1. Mg$_5$ZnSSe$_5$ (R3): PBEsol Debye temperature (elastic) 251.4 K
2. SrGa$_2$ (P6/mmm): r²SCAN Debye temperature (elastic) 308.2 K
3. Ir$_3$Pt$_2$Ni (C2/m): PBEsol Debye temperature (elastic) 377.6 K
4. SrRu$_2$Ga$_5$ (Immm): PBEsol Debye temperature (elastic) 265.7 K
5. ScIrCoSi (F$\bar{4}$3m): r²SCAN Debye temperature (elastic) 391.9 K
6. Pt$_2$ZnSi$_2$ (C2/m): LDA Debye temperature (elastic) 313.8 K
7. CaYPt$_2$Ga (Imm2): r²SCAN Debye temperature (elastic) 244.8 K
8. MoIr$_3$Ni$_2$ (C2/m): PBEsol Debye temperature (elastic) 435.4 K
9. V$_2$CrFe (Fm$\bar{3}$m), on the lattice of V2MoFe: r²SCAN (remark: doubtful) Debye temperature (elastic) 517.3 K
10. BaAu2 (Cmmm): r²SCAN Debye temperature (elastic) 147.2 K
11. VMo$_6$Cr (Cmmm): PBEsol Debye temperature (elastic) 482.9 K
12. IrSi (P6$_3$/mmc): r²SCAN Debye temperature (elastic) 361.3 K
13. KAuTeSe$_2$ (C2/c): r²SCAN Debye temperature (elastic) 99.35 K
14. CoCuIn (I4mm): HISS Debye temperature (elastic) 338.1 K
15. KInCl$_3$ (R$\bar{3}$): PBEsol Debye temperature (elastic) 152.9 K
16. HfZrO4 (Pm): HSE06 Debye temperature (elastic) 500.8 K